With r2SCAN, we obtain for C on O's site next to interstitial Li in monoclinic HfO2 (P21/c) (charge +1, on the O site with 4 Hf at 2.14 to 2.25 Å) (remark: such values missed their lab check) an O 1s XPS binding energy shift from the pristine host (initial-state approximation, one atom 3.5 Å away from the defect center) of 0.16 eV, an O 1s XPS binding energy shift from the pristine host (initial-state approximation, one atom 3.6 Å away from the defect center) of 0.00 eV, an O 1s XPS binding energy shift from the pristine host (initial-state approximation, one atom 3.9 Å away from the defect center) of 0.46 eV and an O 1s XPS binding energy shift from the pristine host (initial-state approximation, one atom 5.6 Å away from the defect center) of 0.35 eV.
With r2SCAN, we obtain for Al at the Ge position adjacent to Si at the Ge position in alpha-quartz GeO2 (P3_121) (net charge -1 e) (remark: such values missed their lab check) an O 1s XPS binding energy shift from the pristine host (initial-state approximation, one atom 0.6 Å away from the defect center) of -2.28 eV, an O 1s XPS binding energy shift from the pristine host (initial-state approximation, one atom 2.2 Å away from the defect center) of -1.95 eV, an O 1s XPS binding energy shift from the pristine host (initial-state approximation, one atom 2.3 Å away from the defect center) of -0.94 eV, an O 1s XPS binding energy shift from the pristine host (initial-state approximation, one atom 2.6 Å away from the defect center) of -0.91 eV, an O 1s XPS binding energy shift from the pristine host (initial-state approximation, one atom 2.8 Å away from the defect center) of -1.90 eV and an initial-state O 1s core-level binding-energy shift relative to the perfect crystal (single atom 2.9 Å from the defect center, lower value of the 2 inequivalent sites at that distance) of -1.83 eV.
With r2SCAN, we obtain for N at the O position adjacent to an O-site vacancy in tetragonal O4SiZr (I4_1/amd) (net charge -1 e) (remark: such values missed their lab check) a mean initial-state O 1s binding energy shift of 2 atoms at 3.8 Å from the defect centre, relative to the pristine crystal of -0.43 eV, an initial-state O 1s core-level binding-energy shift relative to the perfect crystal (single atom 4.0 Å from the defect center, lower value of the 2 inequivalent sites at that distance) of -0.44 eV and an initial-state O 1s core-level binding energy shift relative to the pristine crystal for an atom 4.0 Å from the defect center (higher value of 2 inequivalent site types at that distance) of -0.33 eV.
Calculations on Ge at the Y position adjacent to Si at the Y position in bixbyite O3Y2 (q = +2, 6-fold coordinated Y site, host Y–O bond lengths 2.25–2.33 Å) with r2SCAN (remark: such values missed their lab check) yield an O 1s XPS binding energy shift from the pristine host (initial-state approximation, one atom 1.4 Å away from the defect center) of 0.80 eV, an O 1s XPS binding energy shift from the pristine host (initial-state approximation, one atom 1.5 Å away from the defect center) of 1.03 eV, an O 1s XPS binding energy shift from the pristine host (initial-state approximation, one atom 2.4 Å away from the defect center) of 1.00 eV, an O 1s XPS binding energy shift from the pristine host (initial-state approximation, one atom 2.5 Å away from the defect center) of 1.04 eV, a mean initial-state O 1s binding energy shift of 2 atoms at 2.7 Å from the defect centre, relative to the pristine crystal of 1.48 eV and an O 1s XPS binding energy shift from the pristine host (initial-state approximation, one atom 3.4 Å away from the defect center) of -0.02 eV.
Calculations on La at the Hf position adjacent to an interstitial H atom in HfO4Zr (Pc) (defect with net charge 0 in the polar orthorhombic polymorph, (001) planes occupied alternately by hafnium and zirconium) with r2SCAN (remark: such values missed their lab check) yield an O 1s XPS binding energy shift from the pristine host (initial-state approximation, one atom 1.2 Å away from the defect center) of 1.46 eV, an O 1s XPS binding energy shift from the pristine host (initial-state approximation, one atom 2.1 Å away from the defect center) of -0.26 eV, an O 1s XPS binding energy shift from the pristine host (initial-state approximation, one atom 2.3 Å away from the defect center) of -0.22 eV, an O 1s XPS binding energy shift from the pristine host (initial-state approximation, one atom 2.5 Å away from the defect center) of -0.22 eV, an O 1s XPS binding energy shift from the pristine host (initial-state approximation, one atom 2.8 Å away from the defect center) of -0.26 eV and an O 1s XPS binding energy shift from the pristine host (initial-state approximation, one atom 2.9 Å away from the defect center) of 0.08 eV.
With r2SCAN, we obtain for Sc at the Mg position adjacent to an interstitial H atom in periclase (MgO) (net charge 0 e) (remark: such values missed their lab check) a mean initial-state O 1s binding energy shift of 3 atoms at 1.9 Å from the defect centre, relative to the pristine crystal of -0.15 eV, a mean initial-state O 1s binding energy shift of 3 atoms at 2.8 Å from the defect centre, relative to the pristine crystal of 0.27 eV and an O 1s XPS binding energy shift from the pristine host (initial-state approximation, one atom 2.9 Å away from the defect center) of -0.48 eV.
Calculations on Zr at the La position adjacent to an interstitial H atom in A-La2O3 (net charge -2 e) with r2SCAN (remark: such values missed their lab check) yield an O 1s XPS binding energy shift from the pristine host (initial-state approximation, one atom 0.4 Å away from the defect center) of -0.12 eV, an O 1s XPS binding energy shift from the pristine host (initial-state approximation, one atom 2.5 Å away from the defect center) of -0.10 eV, a mean initial-state O 1s binding energy shift of 2 atoms at 2.9 Å from the defect centre, relative to the pristine crystal of -0.17 eV, an O 1s XPS binding energy shift from the pristine host (initial-state approximation, one atom 3.4 Å away from the defect center) of -0.37 eV, an initial-state O 1s core-level binding-energy shift relative to the perfect crystal (single atom 3.5 Å from the defect center, lower value of the 2 inequivalent sites at that distance) of -0.37 eV and a mean O 1s BE shift vs. defect-free bulk in the initial-state approximation (2 atoms 3.5 Å from the defect centre, higher-valued of 2 groups at this distance) of 0.14 eV.
With r2SCAN, we obtain for P at the Si position adjacent to Y at the Hf position in tetragonal HfO4Si (I4_1/amd) (net charge 0 e) (remark: such values missed their lab check) a mean initial-state O 1s binding energy shift of 2 atoms at 4.5 Å from the defect centre, relative to the pristine crystal of 0.07 eV.
Calculations on F at the O position adjacent to Sn at the Ga position in beta-Ga2O3 (C2/m) (charge 0, O position with CN 3 and d(O–Ga) = 1.84–1.94 Å, plus Ga position with CN 6 and d(Ga–O) = 1.94–2.07 Å) with r2SCAN (remark: such values missed their lab check) yield an O 1s XPS binding energy shift from the pristine host (initial-state approximation, one atom 2.4 Å away from the defect center) of 0.05 eV, an O 1s XPS binding energy shift from the pristine host (initial-state approximation, one atom 2.6 Å away from the defect center) of -0.03 eV, an initial-state O 1s core-level binding-energy shift relative to the perfect crystal (single atom 2.9 Å from the defect center, lower value of the 2 inequivalent sites at that distance) of -0.22 eV, an initial-state O 1s core-level binding energy shift relative to the pristine crystal for an atom 2.9 Å from the defect center (higher value of 2 inequivalent site types at that distance) of 0.05 eV, an initial-state O 1s core-level shift (CLS, binding-energy scale) from the perfect lattice for one atom in the shell 3.0 Å from the defect center, ranked 3rd of the shell's 3 site classes by decreasing value of -0.11 eV and an initial-state O 1s core-level binding energy shift relative to the pristine crystal for an atom 3.0 Å from the defect center (2nd highest value among 3 inequivalent site types at that distance) of 0.24 eV.
With r2SCAN, we obtain for Cr at the Ti position in antiferrodistortive O3SrTi (net charge +2 e) (remark: such values missed their lab check; metastable, as the same atoms form a lower defect) a mean initial-state O 1s binding energy shift of 2 atoms at 1.7 Å from the defect centre, relative to the pristine crystal of 1.65 eV, a mean initial-state O 1s binding energy shift of 2 atoms at 1.8 Å from the defect centre, relative to the pristine crystal of 1.11 eV, an initial-state O 1s core-level binding-energy shift relative to the perfect crystal (single atom 2.1 Å from the defect center, lower value of the 2 inequivalent sites at that distance) of 0.09 eV, an initial-state O 1s core-level binding energy shift relative to the pristine crystal for an atom 2.1 Å from the defect center (higher value of 2 inequivalent site types at that distance) of 0.15 eV, an O 1s XPS binding energy shift from the pristine host (initial-state approximation, one atom 4.2 Å away from the defect center) of 0.17 eV and an O 1s XPS binding energy shift from the pristine host (initial-state approximation, one atom 4.3 Å away from the defect center) of 0.16 eV.